Crystal, Space group, Functional, Remark, Result
ordered Zr₀.₇₅Ti₀.₂₅S₂, #166, HSE06 hybrid DFT, doubtful: it includes the strain energy of another functional's geometry, energy relative to the composition-weighted average of TiS₂ and ZrS₂ in their Fd3̄m forms 10.05 meV/atom
Pt₃Ga, #166, r2SCAN meta-GGA, -, a-axis length 5.527 Å; unit-cell edge length c 6.767 Å; D_calc 18.22 g cm⁻³; average nearest-neighbour interatomic distance 2.763 Å; mean separation ⟨d⟩ between gallium and its 12 closest neighbors 2.763 Å
Zr8CoNi3, P422, r2SCAN meta-GGA, -, formation energy -0.3 eV per atom
BaCaAuAs, #216, r2SCAN meta-GGA, -, reciprocal of the direction-averaged inverse hole effective mass 0.267 m_e
Cd₂Be₂S₃Se, #160, PET-OMat-S+D3(BJ) (machine-learned potential), -, formation energy -0.7 eV per atom
RuIr₂Cu, #123, r2SCAN meta-GGA, -, bulk resistivity at room temperature 11 micro-ohm cm
chromium diselenide, #205, HSE06 hybrid DFT, -, total magnetic moment per atom 0.7 μ_B/atom
HfTi₂GeO₈, #35, LC-ωPBE, -, calculated bandgap 8.8 eV